Computed values

With r²SCAN, we obtain for neutral Ag_Nb in a sheet of TaNbAgS4 (28-atom cell) a vertical distance between the top and bottom atoms of 10.53 angstrom, a mean outward NN displacement Δr around the defect of 0.120 angstrom and a largest displacement magnitude among host-lattice atoms of 0.224 angstrom. Calculations on As_S (site 2 of 3) in a sheet of WMoS3Se (16.7% As) with r²SCAN yield a vertical distance between the top and bottom atoms of 3.484 angstrom, a ⟨d⟩ from the doped site to its 3 NNs of 2.565 angstrom and a relative change in area per atom of 1.144 %. With r²SCAN, we obtain for neutral V_Hf (site 2 of 2) in a sheet of Hf3TiSe8 (36-atom cell) a vertical distance between the top and bottom atoms of 3.223 angstrom, a mean outward NN displacement Δr around the defect of 0.063 angstrom and a largest displacement magnitude among host-lattice atoms of 0.174 angstrom. Calculations on a slab model of the (100) surface of Ba2MgF6 (about 8 Å thick (on the ordered crystal's own axes), with H for the outermost F) with GGA-PBEsol yield a vertical distance between the top and bottom atoms of 6.654 angstrom and a nearest-neighbour distance from a substitution site to the rest of the slab of 2.517 angstrom. Calculations on a neutral Ga-on-S antisite in a sheet of Ga2TeS (48-atom cell) with r²SCAN yield a vertical distance between the top and bottom atoms of 4.844 angstrom, a mean outward NN displacement Δr around the defect of 0.036 angstrom and a largest displacement magnitude among host-lattice atoms of 0.240 angstrom. With HSE06+D3, we obtain for a free-standing 2D crystal of CuC4N2H4Cl2 (C2/m) (2 layers) a vertical distance between the top and bottom atoms of 9.915 angstrom and an average interlayer distance d of 5.984 angstrom. Calculations on neutral S_In (next to 1 Ga and 3 Se) in a sheet of In3GaSe3S (32-atom cell) with HSE yield a vertical distance between the top and bottom atoms of 5.547 angstrom, a mean outward NN displacement Δr around the defect of -0.066 angstrom and a largest displacement magnitude among host-lattice atoms of 0.713 angstrom. With r²SCAN, we obtain for neutral V_F (site 2 of 3) in a sheet of AuCoF6 (32-atom cell) a vertical distance between the top and bottom atoms of 3.862 angstrom, a mean outward NN displacement Δr around the defect of -0.042 angstrom and a largest displacement magnitude among host-lattice atoms of 1.835 angstrom. With r²SCAN, we obtain for neutral V_Te (next to 3 Bi and 3 Sb) in a sheet of BiSbTe3 (20-atom cell) a vertical distance between the top and bottom atoms of 7.538 angstrom, a mean outward NN displacement Δr around the defect of -0.115 angstrom and a largest displacement magnitude among host-lattice atoms of 0.542 angstrom. Calculations on neutral V_Se (next to 2 Sb and 1 Ti) in a sheet of TiSbSe4 (36-atom cell) with GGA-PBEsol yield a vertical distance between the top and bottom atoms of 3.510 angstrom, a mean outward NN displacement Δr around the defect of 0.112 angstrom and a largest displacement magnitude among host-lattice atoms of 0.529 angstrom. Calculations on Pb substituting for In in a sheet of InSbSe3 (14.3% Pb) with r²SCAN yield a vertical distance between the top and bottom atoms of 6.689 angstrom, a ⟨d⟩ from the doped site to its 6 NNs of 2.975 angstrom and a relative change in area per atom of 1.048 %. With r²SCAN, we obtain for Fe_Mn in a sheet of manganese disulphide (MnS2) (8.33% Fe) a vertical distance between the top and bottom atoms of 2.617 angstrom, a ⟨d⟩ from the doped site to its 6 NNs of 2.306 angstrom and a relative change in area per atom of -0.378 %. With r²SCAN, we obtain for neutral V_Zr in a sheet of zirconium tritelluride (ZrTe3) (32-atom cell) a vertical distance between the top and bottom atoms of 7.203 angstrom, a mean outward NN displacement Δr around the defect of -0.108 angstrom and a largest displacement magnitude among host-lattice atoms of 1.708 angstrom. With GGA-PBEsol, we obtain for a (100) film of Tl2HSBr (about 12 Å thick (on the ordered crystal's own axes), with Cs for the outermost Tl) a vertical distance between the top and bottom atoms of 10.91 angstrom and a nearest-neighbour distance from a substitution site to the rest of the slab of 3.300 angstrom. Calculations on a neutral Te vacancy in a sheet of ZrTe (36-atom cell) with r²SCAN yield a vertical distance between the top and bottom atoms of 4.361 angstrom, a mean outward NN displacement Δr around the defect of -0.023 angstrom and a largest displacement magnitude among host-lattice atoms of 0.103 angstrom. Calculations on a free-standing 2D crystal of ZrNb2Te6 (C2/m) (1 layer) with r2SCAN+D3(BJ) yield a vertical distance between the top and bottom atoms of 3.717 angstrom, an a of 3.757 angstrom and a b of 19.67 angstrom. With r²SCAN, we obtain for a free-standing 2D crystal of NiSeS (remark: doubtful) a vertical distance between the top and bottom atoms of 7.304 angstrom. Calculations on neutral V_Sn (next to 6 S) in a sheet of Sn2PtS5Se (27-atom cell) with HSE yield a vertical distance between the top and bottom atoms of 3.592 angstrom, a mean outward NN displacement Δr around the defect of -0.297 angstrom and a largest displacement magnitude among host-lattice atoms of 0.810 angstrom. Calculations on neutral Se_Te in a sheet of In2SSeTe (35-atom cell) with r²SCAN yield a vertical distance between the top and bottom atoms of 6.830 angstrom, a mean outward NN displacement Δr around the defect of -0.042 angstrom and a largest displacement magnitude among host-lattice atoms of 0.065 angstrom. With GGA-PBEsol, we obtain for a slab model of the (110) surface of Cs2CrF6 (about 13 Å thick, with H for the outermost F) a vertical distance between the top and bottom atoms of 12.02 angstrom and a nearest-neighbour distance from a substitution site to the rest of the slab of 1.612 angstrom. With GGA-PBEsol, we obtain for a slab model of the (11-20) surface of Cs4KH5 (about 9 Å thick (on the ordered crystal's own axes), with Tl for the outermost Cs) a vertical distance between the top and bottom atoms of 6.474 angstrom and a nearest-neighbour distance from a substitution site to the rest of the slab of 1.978 angstrom. Calculations on a sheet of AgHS (Aem2) (1 layer) with r2SCAN+D3(BJ) yield a vertical distance between the top and bottom atoms of 4.386 angstrom, an a of 5.910 angstrom and a b of 5.919 angstrom. Calculations on neutral V_Ru in a sheet of ruthenium monosulfide (RuS) (36-atom cell) with r²SCAN yield a vertical distance between the top and bottom atoms of 2.504 angstrom, a mean outward NN displacement Δr around the defect of 0.014 angstrom and a largest displacement magnitude among host-lattice atoms of 0.069 angstrom. With r²SCAN, we obtain for Al_Mo in a sheet of molybdenum(IV) telluride (MoTe2) (11.1% Al) a vertical distance between the top and bottom atoms of 3.726 angstrom, a ⟨d⟩ from the doped site to its 6 NNs of 2.775 angstrom and a relative change in area per atom of 1.891 %. Calculations on a neutral Cu vacancy in a sheet of Cu2SnCl6 (36-atom cell) with r²SCAN yield a vertical distance between the top and bottom atoms of 3.330 angstrom, a mean outward NN displacement Δr around the defect of 0.156 angstrom and a largest displacement magnitude among host-lattice atoms of 0.699 angstrom. With r²SCAN, we obtain for a neutral S vacancy in a sheet of Hf3S2SeTe3 (36-atom cell) a vertical distance between the top and bottom atoms of 3.533 angstrom, a mean outward NN displacement Δr around the defect of 0.453 angstrom and a largest displacement magnitude among host-lattice atoms of 0.455 angstrom. Calculations on neutral V_Te (site 2 of 5) in a sheet of BiSb3SeTe5 (20-atom cell) with GGA-PBEsol yield a vertical distance between the top and bottom atoms of 7.430 angstrom, a mean outward NN displacement Δr around the defect of -0.149 angstrom and a largest displacement magnitude among host-lattice atoms of 0.380 angstrom. With r²SCAN, we obtain for a neutral Hf vacancy (site 1 of 2) in a sheet of Hf3PtS8 (36-atom cell) a vertical distance between the top and bottom atoms of 3.086 angstrom, a mean outward NN displacement Δr around the defect of -0.071 angstrom and a largest displacement magnitude among host-lattice atoms of 0.163 angstrom. Calculations on neutral V_Ta (site 1 of 3) in a sheet of Ta3WSe8 (36-atom cell) with r²SCAN yield a vertical distance between the top and bottom atoms of 3.512 angstrom, a mean outward NN displacement Δr around the defect of 0.072 angstrom and a largest displacement magnitude among host-lattice atoms of 0.230 angstrom. With r2SCAN+D3(BJ), we obtain for a free-standing 2D crystal of Be2H3BO5 (P1) (3 layers) a vertical distance between the top and bottom atoms of 15.88 angstrom and an average interlayer distance d of 5.284 angstrom. With r²SCAN, we obtain for a neutral Te-on-S antisite in a sheet of Hf3S3Se2Te (36-atom cell) a vertical distance between the top and bottom atoms of 3.796 angstrom, a mean outward NN displacement Δr around the defect of 0.034 angstrom and a largest displacement magnitude among host-lattice atoms of 0.073 angstrom. With r2SCAN+rVV10, we obtain for a free-standing 2D crystal of beta-H2CoO2 (2 layers) a vertical distance between the top and bottom atoms of 8.594 angstrom and an average interlayer distance d of 4.551 angstrom.